the step in which adsorbed Rh(CH₂CHCH₂)₃ and adsorbed O react to give adsorbed Rh(CH₂CHCH₂)₂(CH₂CHCH) and adsorbed OH on Rh(111) was studied in rev-vdW-DF2 (remark: this method puts whole depositions too far uphill), where its reaction energy relative to isolated adsorbed species, without coadsorbate interactions equals -2.07 eV.

the reaction tmeda* → CH3N(CH3)CH2CHN(CH3)CH3* + H* on Ni/Si-terminated NiSi(010) (axes b < a < c) (tmeda: tetramethylethylenediamine) was studied in rev-vdW-DF2 (remark: not checked against measurements), where its reaction energy relative to isolated adsorbed species, without coadsorbate interactions equals -0.78 eV.

Within rev-vdW-DF2//r2SCAN+rVV10, the reaction Ru(tmm)(CO)3 → Ru(tmm)(CO)2* + CO* (Ru(tmm)(CO)3 = tricarbonyl(trimethylenemethane)ruthenium) at a full inhibitor layer of hexanethiol (bound by HexSH → C6H13S* + ½ H2; 5.7 per nm²), less one molecule per cell, on bare Ru(0001) (1.57 nm² cell) (remark: not checked against measurements; the inhibitors move aside, over an unknown barrier) is found to have a reaction energy to the adsorbed products, relative to the separated reactants of -0.71 eV.

The reaction O-H* + Hf(NMe2)4 → O-Hf(NMe2)3* + HNMe2 (Hf(NMe2)4 = tetrakis(dimethylamido)hafnium) at a full inhibitor layer of acetylacetone (enol) (bound by Hacac + OH* → C5H7O2* + H2O; 3.6 per nm²), less one molecule per cell, on amorphous Al2O3 with 7.2 OH per nm² (1.11 nm² cell) was studied in ωB97M-V//r2SCAN+rVV10 (remark: not checked against measurements; one patch of a glass that a learned potential made; the separated products may be too high; the slab has a lower form), where its E(separated products) − E(separated reactants) equals -0.61 eV.

Within rev-vdW-DF2, dissociation of adsorbed SiCl₃I into SiCl₂I* and Cl* on Si-terminated NiSi₂(111) (remark: not checked against measurements) is found to have a reaction energy relative to isolated adsorbed species, without coadsorbate interactions of -1.12 eV.

the dissociation of adsorbed Al(CH₃CH(CH₂)CH₃)3 into adsorbed Al(CH₃CH(CH₂)CH₃)2 and CH₃CH(CH₂)CH₃ on Al/Sc-terminated Al₃Sc(111) was studied in RPBE//rev-vdW-DF2 (remark: this method puts whole depositions too far uphill), where its reaction energy relative to isolated adsorbed species, without coadsorbate interactions equals -0.51 eV.

CH₂NCH₂* → CH₂NCH* + H* on the Mo/Si-terminated (110) surface of tetragonal MoSi₂ was studied in RPBE//rev-vdW-DF2 (remark: not checked against measurements), where its reaction energy relative to isolated adsorbed species, without coadsorbate interactions equals 0.19 eV.

Within r2SCAN+rVV10//rev-vdW-DF2, the reaction MoCp(CO)2(NO)* → MoCp(CO)(NO)* + CO* on Mo(321) (remark: this method puts whole depositions too far uphill) is found to have a reaction energy relative to isolated adsorbed species, without coadsorbate interactions of -0.27 eV.

Within rev-vdW-DF2, the elementary step AlH(CH₃)₂I* → AlH(CH₃)I* + CH₃* on θ-CuAl₂(001) with Al termination (remark: this method puts whole depositions too far uphill) is found to have a reaction energy relative to isolated adsorbed species, without coadsorbate interactions of -0.17 eV.

Within PBE0-D3(BJ) on r2SCAN+rVV10 geometries, the reaction Hf-O + H2O → Hf-OH + H-O of one molecule with one Hf-O bond in amorphous Hf2Si2O5N2 (mean over 3 typical bonds) (remark: the same calculation in r2SCAN+rVV10 missed its lab check on reaction energies; a learned potential made the glass; the search is unsure in glasses with a metal; many such bonds gave no path; at some sites the attacked bond doesn't fully break) is found to have an overall reaction energy from the free gas molecule and guest-free glass to the product (negative if downhill) of 0.43 eV.

The reaction O-H* + O-Hf(NEtMe)3* → (O)2Hf(NEtMe)2* + HNEtMe (later ligand exchange; following O-H* + Hf(NEtMe)4 → O-Hf(NEtMe)3* + HNEtMe; the grafted Hf is bonded to one O of the surface) on Si(100)-(2×1), with one OH and one H on each dimer, and every OH on the same side of the row (1.18 nm² cell) was studied in rev-vdW-DF2//r2SCAN+rVV10 (remark: not checked against measurements; may be largely strain), where its net reaction energy to the desorbed, separated products equals -0.04 eV, its reaction energy ΔE before by-product desorption, products adsorbed equals -0.91 eV and its energy cost of desorbing the gaseous product from the surface equals 0.87 eV.

Within PBE0-D3(BJ) on r2SCAN+rVV10 geometries, the reaction Si-O + H2O → Si-OH + H-O of one molecule with one Si-O bond in amorphous Si-O-C network in which 9% of the atoms are C and none are H (model stoichiometry Si₄₂C₁₀O₆₄) (one typical bond, r = 1.63 Å, θ(Si–O–Si) = 139°, nearest neighbors of attacked Si: 3 O and 1 C, of leaving O: 2 Si) (remark: the same calculation in r2SCAN+rVV10 missed its lab check on reaction energies; the glass is a bond-switching model; other bonds change too) is found to have an overall reaction energy from the free gas molecule and guest-free glass to the product (negative if downhill) of 0.37 eV.

Within RPBE//r2SCAN+rVV10, the reaction O-SiH2(NEt2)* → O-SiH2(NHEt)* + CH2=CH2 (alkene elimination; following O-H* + SiH2(NEt2)2 → O-SiH2(NEt2)* + HNEt2; the grafted Si is bonded to one O of the surface) on α-cristobalite SiO₂(101) surface with a single-silanol density of 4.9 nm⁻² (1.63 nm² slab cell) (remark: not checked against measurements) is found to have a net reaction energy to the desorbed, separated products of 0.31 eV, a reaction energy ΔE before by-product desorption, products adsorbed of 0.64 eV and an energy cost of desorbing the gaseous product from the surface of -0.34 eV.

The reaction [C4H9S]* + HfCp(NMe2)3 → NMe2* + [C4H9S]Hf(C5H5)(NMe2)2* (HfCp(NMe2)3 = (cyclopentadienyl)tris(dimethylamido)hafnium) at a full inhibitor layer of diethyl sulfide (bound by Et2S → C4H9S* + ½ H2; 2.7 per nm²), less one molecule per cell, on clean Cu(111) (lateral cell area: 1.48 nm²) was studied in optB88-vdW//r2SCAN+rVV10 (remark: not checked against measurements), where its reaction energy to the adsorbed products, relative to the separated reactants equals 0.28 eV.

Within optB88-vdW//r2SCAN+rVV10, the reaction O-H* + MoO2Cl2 → O-MoO2Cl* + HCl at a full inhibitor layer of butanethiol (bound by BuSH + OH* → C4H9S* + H2O; 2.7 per nm²) on OH-terminated amorphous TiO₂ (4.1 OH nm⁻²) (lateral cell area: 1.46 nm²) (remark: not checked against measurements; one patch of a glass that a learned potential made; other bonds change too; the separated products may be too high) is found to have an E(separated products) − E(separated reactants) of -0.37 eV.

The reaction O-H* + Hf(NMe2)4 → O-Hf(NMe2)3* + HNMe2 (Hf(NMe2)4 = tetrakis(dimethylamido)hafnium) at a full inhibitor layer of methanethiol (bound by MeSH + OH* → CH3S* + H2O; 3.3 per nm²) on OH-terminated amorphous HfO₂ (6.7 OH nm⁻²) (lateral cell area: 1.19 nm²) was studied in optB88-vdW//r2SCAN+rVV10 (remark: not checked against measurements; one patch of a glass that a learned potential made), where its reaction energy to the adsorbed products, relative to the separated reactants equals -1.85 eV and its E(separated products) − E(separated reactants) equals -1.22 eV.